Simulation summary

monoclinic O$_4$SnZr [P2/c, monoclinic] was studied in DD-r2SCANH with spin-orbit coupling, where its computed band gap E$_g$ equals 6.27 eV.

Ra2TmInSe5 [Cmc21] was studied in r2SCAN+rVV10 (remark: 4f levels left out), where its computed band gap E$_g$ equals 1.59 eV.

Within DFT-PBEsol, tetragonal NiSn$_3$Sr [I4mm, tetragonal] is found to have a density of 6.97 g/cm3, an energy relative to competing phases of -21 meV per atom and a density of states at the Fermi energy of 0.36 per eV per atom.

Within DFT (r2SCAN), the hexagonal LaPd$_5$(11-21) surface [P6/mmm, hexagonal] is found to have a WF of 4.31 eV.

Within DFT (r2SCAN), the (211) surface of V5Ge3 [I4/mcm] is found to have a surface energy γ of 1.93 J/m^2.

CaCu16Cd7Si8S32 [Cm] was studied in hybrid DFT (HSE06), where its computed band gap E$_g$ equals 2.39 eV.

the orthorhombic LaP$_2$Pd$_5$(110) surface [Immm, orthorhombic] was studied in DFT (r2SCAN), where its WF equals 3.53 eV.

Within BEEF-vdW, on RPBE's structures, the (101) surface of Ti2Si [I4/mcm] is found to have a BEEF-vdW hydrogen adsorption energy E$_{ads}$ of -0.99 eV, a BEEF-vdW sulfur adsorption energy E$_{ads}$ of -3.42 eV and a BEEF-vdW adsorption energy of H relative to that of S of 2.43 eV.

Within DFT (r2SCAN), cubic NPd$_8$ [Fm-3m, cubic] is found to have a magnetic moment of 0.00 Bohr magnetons per atom.

Within r2SCAN+rVV10, MnGeI4 [C2/m] is found to have a magnetic moment of 0.00 Bohr magnetons per atom.

Within r2SCAN+rVV10, the cubic ordered Hf$_{0.5}$Zr$_{0.5}$Tc(331) surface [Fm-3m, cubic] is found to have a WF of 4.12 eV.

Within DFT (r2SCAN), rhombohedral FOSm [R-3m, rhombohedral] is found to have an elastic shear modulus of 66 GPa and a Young's modulus of 172 GPa.